Compound & Symmetry & System & Method & Remark & Result \\
\hline
tetragonal Mn-Fe compound MnFe (110) & P4/mmm & 6.9 Å film & BLYP & doubtful: it includes the strain energy of another functional's geometry & surface energy γ 2.6 J m-2 \\
hcp Mg & P63/mmc & neutral N interstitial, 36-atom cell, from the pure elements & PBE+D3 & doubtful: it includes the strain energy of another functional's geometry & defect formation enthalpy ΔH$_f$ -1.0 eV \\
monoclinic Si$_4$GeC & Pm & silicon-site gallium (GaSi) (site 7 of 8), 1 in 24 & GGA-PBE & doubtful: it includes the strain energy of another functional's geometry & substitution energy -0.4 eV \\
tetragonal aluminum gallium arsenide (AlGaAs$_2$) & I$\bar{4}$m2 & aluminum-site silicon (SiAl), 1 in 8 & GGA-PBE & doubtful & total spin moment per cell 0.085 Bohr magnetons; max. atomic spin moment m$_s$ 0.010 Bohr magnetons \\